Within r2SCAN+rVV10, Tl2MnHf2Se6 (space group C2/m) is found to have a Mn-projected spin moment magnitude from a calculation with spin-orbit coupling of 4.39 μ_B.
Within r²SCAN, the gadolinium palladium antimonide GdPdSb$_{2}$ (space group #129) is found to have a Gd-projected spin moment magnitude from a calculation with spin-orbit coupling of 7.08 μ_B.
Within r²SCAN, Ti3W (space group Fm-3m) is found to have a W-projected spin moment magnitude from a calculation with spin-orbit coupling of 0.42 μ_B and a total spin mag. moment incl. SO coupling of 2.15 μB per formula unit.
Within r²SCAN, Hf6VSb2 (space group P-62m) is found to have a V-projected spin moment magnitude from a calculation with spin-orbit coupling of 0.61 μ_B and a total spin mag. moment incl. SO coupling of 0.87 μB per formula unit.
Within r²SCAN, the barium strontium rhenium oxide Ba$_{3}$SrRe$_{2}$O$_{9}$ (space group #176) is found to have a Re-projected spin moment magnitude from a calculation with spin-orbit coupling of 0.34 μ_B.
the cobalt palladium telluride CoPd$_{2}$Te$_{2}$ (space group #72) was studied in r²SCAN, where its Co-projected spin moment magnitude from a calculation with spin-orbit coupling equals 0.46 μ_B.
Within r²SCAN, B19 AuTi martensite is found to have a Ti-projected spin moment magnitude from a calculation with spin-orbit coupling of 0.95 μ_B.